ZrIn$_2$ [I4$_1$/amd] was studied in r²SCAN, where its phonon-limited resistivity at 300 K equals 23.8 μΩ cm.

Within r²SCAN, MgHfTaN$_3$ [P-6m2] is found to have a phonon-limited resistivity at 300 K of 77.0 μΩ cm.

HfPd$_2$Au$_3$ [C2/m] was studied in r²SCAN, where its phonon-limited resistivity at 300 K equals 19.5 μΩ cm.

Ti$_2$CN [R-3m] was studied in r²SCAN, where its phonon-limited resistivity at 300 K equals 13.0 μΩ cm.

Within r²SCAN, TbNiC$_2$ [Amm2] is found to have a phonon-limited resistivity at 300 K of 67.2 μΩ cm.

ordered ZnGa$_{0.25}$Al$_{1.75}$ [P3m1] was studied in r²SCAN, where its phonon-limited resistivity at 300 K equals 5.2 μΩ cm.

LiPrZn$_2$Al$_2$ [Cmmm] was studied in r²SCAN, where its phonon-limited resistivity at 300 K equals 27.5 μΩ cm.

Pd$_2$AgCd [I4/mmm] was studied in PBEsol, where its phonon-limited resistivity at 300 K equals 2.1 μΩ cm.

Within PBEsol, KZr5N6 [P-3m1] is found to have a phonon-limited resistivity at 300 K of 48.5 μΩ cm.

TaNi2TeSe [Pnma] was studied in r²SCAN, where its phonon-limited resistivity at 300 K equals 71.1 μΩ cm.

Within r²SCAN, Tl$_3$GeO$_6$ [Cmc2$_1$] is found to have a phonon-limited resistivity at 300 K of 70.9 μΩ cm.

Within r²SCAN, Ti$_2$Be$_2$C$_3$ [P6$_3$/mmc] is found to have a phonon-limited resistivity at 300 K of 30.3 μΩ cm.

Within r²SCAN, LiCa$_2$C$_{12}$As [P-3m1] is found to have a phonon-limited resistivity at 300 K of 6.6 μΩ cm.

Within r²SCAN, pyrite-type CuS$_2$ is found to have a phonon-limited resistivity at 300 K of 33.1 μΩ cm.

Within PBEsol, PdPtSi [P-62m] is found to have a phonon-limited resistivity at 300 K of 20.9 μΩ cm.

Within r²SCAN, Zr2Nb2Zn [I4/mmm] is found to have a phonon-limited resistivity at 300 K of 46.3 μΩ cm.